formula; space group; case; theory; remark; result
pseudomorphic aluminum on iridium (111); -; -; r2SCAN+rVV10; -; biaxial misfit strain (positive if stretched) (against its own fcc (111)) -3.9 %
amorphous Zr2Al2O7; -; reaction Zr-O + H2O → Zr-OH + H-O of one molecule with one Zr-O bond, at one 2.28 Å bond picked as typical, with the attacked Zr bonded to 8 O, and the leaving O to 2 Al and 2 Zr at angles of 99°, 102° and 135° to the bond; transition-state theory on r2SCAN+rVV10; "not checked against measurements; a learned potential made the glass; other bonds change too; may be several orders of magnitude too high; the search is unsure in glasses with a metal; the highest of 2 saddles; rough, as the saddle's unstable mode wasn't resolved; the attacked bond doesn't fully break; a higher saddle may lie on the way; no tunnelling or back reaction"; "log10 of the rate constant in s⁻¹ (once the molecule is beside the bond, 25 °C) 8.0; log10 of the rate per bond in s⁻¹ (in equilibrium with the gas at 1 bar, 25 °C) -32.0"
pristine Cu(111); -; "reaction SiMe2(NMe2)2 → C6H17N2Si* + H* (by C-H scission; SiMe2(NMe2)2 = bis(dimethylamino)dimethylsilane), 0.88 nm² surface unit cell, gas-phase pressure of 10 Pa"; transition-state theory on optB88-vdW//r2SCAN+rVV10; r2SCAN+rVV10 missed its lab check on sticking probabilities; "Arrhenius activation energy of the reaction from the adsorbed state (250 °C) 0.84 eV; log10 of the rate constant of the reaction from the adsorbed state in s⁻¹ (250 °C) 6.7; log10 of the reverse rate constant in s⁻¹ (250 °C) 11.7; log10 of the reaction probability per collision (250 °C) -4.8"
amorphous InGaZnO₄ generated with a cooling rate of 3 K/ps; -; "O atom (bonded to 2 Ga and 2 Zn; 3.20 Å from the defect) at interstitial H (charge -1; as H on metal; nearest metals Zn at 1.7 Å, In at 2.0 Å, Ga at 2.4 Å, Zn at 3.0 Å and Ga at 3.1 Å)"; DFT (r2SCAN); "such values missed their lab check; a learned potential made the glass; usually not the lowest form at this charge"; "quadrupole coupling C_Q of ¹⁷O -2.33 MHz; field-gradient asymmetry η 0.77"
appearance of F⁺ from gaseous SFCl under electron impact (co-products: SCl + 2 e⁻); -; -; r2SCAN-D4//ωB97X-D3(BJ); not checked against measurements; thermochemical threshold energy at 0 K 21.02 eV
Fe single atom on pristine 1T-phase HfS₂ monolayer, free-standing; -; -; RPBE on r2SCAN+rVV10 geometries; the same calculation in r2SCAN+rVV10 missed its lab check; binding energy (at its deepest site, against the free atom, positive if bound) 3.21 eV
rutile titanium dioxide; -; arsenic-on-oxygen substitution; DFT (r2SCAN); this charge state isn't settled; "Bader charge of the As atom (defect charge +5) 1.80 e; Bader charge of the As atom (defect charge -1) -0.59 e"
amorphous Ta2O5; -; reaction Ta-O + HF → Ta-F + H-O of one molecule with one Ta-O bond, at one 1.9 Å bond picked as typical, with the attacked Ta bonded to 6 O, and the leaving O to 3 Ta at angles of 125° and 140° to the bond; PBE0-D3(BJ) on r2SCAN+rVV10 geometries; "a learned potential made the glass; the molecule splits at another bond first; the attacked bond doesn't fully break"; theoretical gap of the cell at Γ (in the product) 5.41 eV
an isolated pair of neutral Ge and Tc atoms; -; lowest electronic state found, relative to the separate atoms; scalar-relativistic PBE0; not checked against measurements; "interaction energy (0.7 Å apart) 626.2 eV; interaction energy (0.8 Å apart) 377.1 eV; interaction energy (0.9 Å apart) 236.3 eV; interaction energy (1 Å apart) 150.3 eV; interaction energy (1.1 Å apart) 95.88 eV; interaction energy (1.2 Å apart) 61.25 eV"
the reaction Al(CH2CHCH2)Cl* → AlCl* + CH2CHCH2* on Al/Ni-terminated NiAl(110); -; -; harmonic transition-state theory on rev-vdW-DF2; "this method missed its lab check on barriers; the saddle has no imaginary mode on a rigid slab"; "log10 of the forward rate constant in s⁻¹ (200 °C) 8.1; log10 of the forward rate constant in s⁻¹ (300 °C) 8.7; log10 of the forward rate constant in s⁻¹ (400 °C) 9.2; log10 of the backward rate constant in s⁻¹ (300 °C, per site at unit coverages) 10.9"
3C-gallium phosphide; -; arsenic-on-gallium substitution, q = +2, defect density 1×10²⁰ cm⁻³, RTA at 300 K, without phonon-carrier scattering; r2SCAN + T-matrix and Boltzmann transport; "this method missed its lab check on dopants that give free carriers; the defect's scattering is probably a little low"; "phonon frequency (below which 50% of the heat is carried) 1.9 THz; phonon mean free path (below which 50% of the heat is carried) 800 nm"
gaseous SiMe2(NC4H8)⁻; -; singlet, anion of: dimethyl(pyrrolidino)silicon; ωB97X-D3(BJ); -; zero-point energy 5.211 eV
RhGa₃; P4₂/mnm, tetragonal; structure optimized with r2SCAN; PBEsol + Boltzmann transport with a constant mean free path; not checked against measurements; "transverse orbital magnetoresistance Δρ/ρ (averaged over three axes, with field times mean free path at 100 T nm) 2.3 %; transverse orbital magnetoresistance Δρ/ρ (averaged over three axes, with field times mean free path at 1000 T nm) 88 %; longitudinal orbital magnetoresistance Δρ/ρ (averaged over three axes, with field times mean free path at 100 T nm) 0.94 %; longitudinal orbital magnetoresistance Δρ/ρ (averaged over three axes, with field times mean free path at 1000 T nm) 22 %"
beta-silicon nitride; P6₃/m, hexagonal; mercury-on-silicon substitution, charge -2, atom: Si with 4 N at 1.63 to 1.75 Å, 3.2 Å from the defect; HSE06 ΔSCF on r2SCAN geometries; "such values missed their lab check; the frozen core may make Si's shifts 10 to 20% too large"; core-level Si 2p binding-energy shift (relative to the perfect crystal) -1.51 eV
rock salt Al0.75Sc0.25N with Y on 16.7% of the cation sites; -; stress-free, one quasi-random Al28Sc12Y8N48 cell; r2SCAN+rVV10; this method missed its lab check; energy relative to the wurtzite phase 146.7 meV per formula unit
gas-phase ion-pair formation e⁻ + YCp3 → YCp2⁺ + Cp⁻ + e⁻; -; -; r2SCAN-D4//ωB97X-D3(BJ); not checked against measurements; thermochemical threshold energy at 0 K 6.98 eV